Computed values

We ran AM05 on the (100) surface of V7Ge (I4/mmm) (10.5 Å film) and found that its work function is 4.17 eV.

When the Y5S6(010) surface (No. 12) (5.8 Å film) is calculated with LDA, the work function is 3.27 eV.

When the Co2Cu2Al(10-11) surface (No. 166) (4.4 Å film) is calculated with HSE06 (remark: doubtful), the work function is 4.13 eV.

We ran LDA on the Ti2W(110) surface (No. 139) (13.5 Å film) and found that its work function is 4.75 eV.

When a (010) film of Ni3AsS (about 13 Å thick (on the ordered crystal's own axes), with Te for the outermost S) is calculated with GAM, the work function is 4.18 eV.

We ran vdW-DF-cx on the Ti2Ru(100) surface (No. 139) (7.6 Å film) and found that its work function is 3.05 eV.

We ran PBEsol on the (11-20) surface of NiF3 (R-3) (12.0 Å film) and found that its work function is 8.26 eV.

When the (110) surface of Ni3Cu (P4/mmm) (8.7 Å film) is calculated with r2SCAN+rVV10, the work function is 4.93 eV.

We ran PBEsol on the In2Au2Sn(010) surface (No. 11) (4.7 Å film) and found that its work function is 4.34 eV.

We ran WC on the Ti2TaC2N(10-10) surface (No. 164) (10.6 Å film) and found that its work function is 3.67 eV.

When the Rh4NiIn5(110) surface (No. 123) (6.6 Å film) is calculated with r2SCAN+rVV10, the work function is 4.63 eV.

When the (001) surface of Ti5MnIr6 (P2/m) (13.2 Å film) is calculated with HSE06 (remark: not the ground state; doubtful), the work function is 4.56 eV.

When the VMo4Ge3(101) surface (No. 140) (4.3 Å film) is calculated with PBEsol, the work function is 4.46 eV.

When the YHf2N3(11-20) surface (No. 164) (4.9 Å film) is calculated with PBEsol, the work function is 3.16 eV.

When the (100) surface of BaMgPtGe2 (I-4m2) (6.6 Å film) is calculated with HSE03, the work function is 3.37 eV.

We ran HSE06 on the MgZnGa(11-20) surface (No. 187) (13.0 Å film) and found that its work function is 4.24 eV.

When the Ti2ZnSn(100) surface (No. 139) (4.0 Å film) is calculated with HSE06, the work function is 4.02 eV.

When the CoCu(10-11) surface (No. 166) (8.5 Å film) is calculated with PBEsol, the work function is 4.86 eV.

We ran HSE06 on the LaVNiP2(100) surface (No. 119) (5.7 Å film) and found that its work function is 3.87 eV.

When the Cd2HgO3(10-10) surface (No. 166) (3.9 Å film) is calculated with PBEsol, the work function is 5.02 eV.

We ran r2SCAN on the LaZnAl(100) surface (No. 44) (9.2 Å film) and found that its work function is 3.40 eV.

We ran PBEsol on the CaMgLaAg(110) surface (No. 99) (5.3 Å film) and found that its work function is 3.02 eV.

When the Ag4Cu(001) surface (No. 15) (9.2 Å film) is calculated with PBEsol, the work function is 4.67 eV.

We ran SCAN+rVV10 on the TiCoNiZn(100) surface (No. 119) (7.7 Å film) and found that its work function is 4.53 eV.